Computed values

compound & case & theory & remark & N 1s binding energy (referenced to the vacuum level of the adsorbate-free surface, calibrated to one measured line) [eV] \\
\hline
pristine (0001) facet of α-phase Al2O3 & N atom (in C6H16NSi; bonded to 2 C and Si, and to Al of the surface) of the adsorbed product of the step SiH3* → SiH2* + H* (earlier: SiH3(NiPr2) dissociates at its bond to NiPr2), at a coverage of 0.73/nm² & r²SCAN ΔSCF on r²SCAN+rVV10 geometries & its lab check passed, but had no case like this; the product may have lower forms & 403.01 \\